DFT results

Al-terminated NiAl(100) surface with one Al atom at 5.7 Å depth replaced by W by RPBE on rescaled rev-vdW-DF2 geometries (remark: the same calculation in rev-vdW-DF2 missed its lab check on pure metals; the clean slab may be magnetic) -> E$_f$(W_Al) with respect to solid W and Al 2.41 eV
Mo substituting for one Ru atom at a depth of 4.2 Å in Al/Ru-terminated RuAl(110) by BEEF-vdW on rescaled rev-vdW-DF2 geometries (remark: the same calculation in rev-vdW-DF2 missed its lab check on pure metals) -> E$_f$(Mo_Ru) with respect to solid Mo and Ru 1.11 eV